Simulation summary

Ag2AlGaS6Zn2 [P1] was studied in DD-RSH-CAM+SOC, where its calculated smallest direct gap equals 2.729 eV.
Within BLYP, Ca4ClIP2 [R-3m] is found to have a calculated smallest direct gap of 2.133 eV.
Within HSE06, CaPbTe2 [P4/mmm] (keeping the CaSnTe2 lattice) (remark: doubtful) is found to have a calculated smallest direct gap of 1.325 eV.
O1-NiO2 [P-3m1] (+3% uniaxial strain parallel to [0001]) was studied in DD-r2SCANH, where its calculated smallest direct gap equals 2.659 eV.
Within HSE06, MgO3Si orthopyroxene (shear strain of +1.5% between the [010] and [001] directions) is found to have a calculated smallest direct gap of 6.680 eV. Experiment gives unstrained MgO3Si (enstatite, Pbca) a band gap of 8.8 eV (300 K, normal-incidence specular reflectance).
Within evGW0@r2SCAN, C2N2S3 [Pnma] (at 8 gigapascals) is found to have a calculated smallest direct gap of 4.244 eV.
AsCl2FO [P2_1/c] (at 1 gigapascals) was studied in mBJ, where its calculated smallest direct gap equals 4.628 eV.
Within TASK, C8O4Se2 [Pca2_1] (keeping the C8O4S2 lattice) is found to have a calculated smallest direct gap of 1.734 eV.
Within HSE06, CdSiCl6 [R-3] is found to have a calculated smallest direct gap of 3.805 eV.
Within r2SCAN, gamma-Ba4O9Ta2 [P6_3/m] is found to have a calculated smallest direct gap of 4.579 eV.
Within PBEsol, Bi2CdSr2 [Cmc2_1] (remark: doubtful: the gap is so narrow that the bands may be crossed or inverted) is found to have a calculated smallest direct gap of 0.090 eV.
BaF6Ni [R-3m] (+4.5% (0001) biaxial strain) was studied in HSE06, where its calculated smallest direct gap equals 4.068 eV, its hole mass (harmonic mean over directions) equals 4.258 m_e, its energy relative to the unstrained cell equals 11.07 meV/atom and its mean in-plane stress, positive in tension equals 2.787 GPa.